DFT results

| compound | symmetry | system | theory | remark | substitution energy E_sub [eV] |
|---|---|---|---|---|---|
| WVS3Se | P3m1, No. 156 | phosphorus at the sulfur position (site 1 of 6), sublattice concentration 1/18 | r²SCAN+D3(BJ)-ATM | doubtful: it includes the strain energy of another functional's geometry | 1.94 |
| La2PdAu3Ge4 | C222, No. 21 | cadmium at the gold position (4-fold site), sublattice concentration 1/9 | mBEEF | doubtful: it includes the strain energy of another functional's geometry | 0.87 |